{"compound": "CuTe₂Br", "space_group": "P2₁/c", "method": "r2SCAN+rVV10", "electron affinity (EA) of a single layer [eV]": 4.20, "layer height h from lowest to highest nucleus [Å]": 3.05, "center-to-center distance between adjacent layers in the bulk [Å]": 5.50, "shortest distance between atoms in adjacent layers [Å]": 3.44}
{"compound": "rhombohedral YOF", "space_group": "R3̄m", "system": "V_O", "method": "HSE06 hybrid DFT", "remark": "further charges may be stable", "300 K emission peak width (FWHM) for capture of a VBM hole by the +1 charge state [eV]": 0.79}
{"compound": "chekhovichite (Bi₂Te₂O₅(TeO₃)₂)", "system": "F_O, Wyckoff site 4e at 0.06, 0.65, 0.34, growth conditions giving the lowest defect formation energy", "method": "r2SCAN with HSE06 band edges", "ΔEf(q = +1) with the Fermi energy at the VBM [eV]": -1.82, "ΔEf(q = -1) with the Fermi energy at the VBM [eV]": 3.58}
{"compound": "LiCeP₄O₁₂", "space_group": "C2/c", "system": "(2 0 1̄) surface plane, top layer O, then O and P, from the bulk band edges", "method": "r2SCAN+U", "EA [eV]": 4.73}
{"compound": "SrCaZnSbAs", "space_group": "Cmc2₁", "system": "(1 0 0) surface plane, top layer SrCaZnSbAs, then SrCaZnSbAs, from the bulk band edges", "method": "r2SCAN+rVV10", "EA [eV]": 2.94}
{"compound": "La₃FeInS₇", "space_group": "P6₃", "system": "(101̄0) surface plane, top layer a half layer of Fe, then S, S, S, La, LaS, InS, La, S, S, S, S, La, InS, LaS, La, S, S, S, 2 Fe and S", "method": "r2SCAN meta-GGA", "out-of-plane displacement of outer iron atoms (positive away from the slab centre) [Å]": -0.73}
{"compound": "TlRuO₃", "space_group": "R3̄", "method": "r2SCAN+rVV10", "enthalpy of formation [eV/atom]": -1.06}
{"compound": "Sr₂CaO₃", "space_group": "P3̄m1", "system": "Eu_Ca", "method": "r2SCAN with HSE06 band edges", "(2+/+) charge transition level above the VBM [eV]": 0.53, "(2+/+) charge transition level below the CBM [eV]": 4.34, "(+/0) charge transition level above the VBM [eV]": 3.12, "(+/0) charge transition level below the CBM [eV]": 1.75}
{"compound": "L12 FePd₃", "system": "(1 1 0) surface plane, top layer a half layer of FePd, then 2 Pd", "method": "r2SCAN meta-GGA", "local moment on the iron atoms nearest the surface [μB]": 3.52, "local moment on the palladium atoms nearest the surface [μB]": 0.31}
{"compound": "AlVO4", "space_group": "C2/m", "system": "Mg on Al's site", "method": "HSE06 hybrid DFT", "(+/0) charge transition level above the VBM [eV]": 0.64, "(+/0) charge transition level below the CBM [eV]": 3.23, "(0/−) charge transition level above the VBM [eV]": 0.65, "(0/−) charge transition level below the CBM [eV]": 3.22}
{"compound": "BiI₃", "space_group": "P3̄1m", "system": "Mg_Bi", "method": "DD-RSH-CAM", "remark": "further charges may be stable", "(+/0) charge transition level above the VBM [eV]": 0.61, "(+/0) charge transition level below the CBM [eV]": 2.67, "(0/−) charge transition level above the VBM [eV]": 0.62, "(0/−) charge transition level below the CBM [eV]": 2.66}
{"compound": "YFeCo₃B", "space_group": "P6/mmm", "system": "(101̄0) surface plane, top layer Y₂Co₂, then FeB", "method": "r2SCAN meta-GGA", "work function Φ [eV]": 3.67}
{"compound": "CaY₂O₄", "space_group": "Cmcm", "system": "Y_Ca", "method": "HSE06 hybrid DFT", "remark": "further charges may be stable", "(+/0) charge transition level above the VBM [eV]": 4.70, "(+/0) charge transition level below the CBM [eV]": 0.02}
{"compound": "scheelite-type KTcO₄", "space_group": "I4₁/a", "system": "F_O, in the growth regime where the defect forms most readily", "method": "r2SCAN with HSE06 band edges", "ΔEf(q = +1) with the Fermi energy at the VBM [eV]": -1.78, "ΔEf(q = 0) with the Fermi energy at the VBM [eV]": 1.23}
{"compound": "CaGeO₃", "space_group": "P1̄", "system": "N_O, Wyckoff position 2i (0.2, 0.98, 0.38)", "method": "HSE06 hybrid DFT", "remark": "further charges may be stable", "(0/−) charge transition level above the VBM [eV]": 2.31, "(0/−) charge transition level below the CBM [eV]": 2.91}
{"compound": "ScGe₂TaO₈", "space_group": "I4̄m2", "system": "(1 0 0) surface plane, top layer O, then O and ScGe₂TaO₄, from the bulk band edges", "method": "r2SCAN meta-GGA", "ionization energy [eV]": 8.06}